DFT results

## Be₃Mn in P4/mmm
r2SCAN results
shear modulus: 120 GPa
Young's modulus: 272 GPa

## RhCa in Pm3̄m, (111) surface
r2SCAN results
surface energy: 0.87 J/m2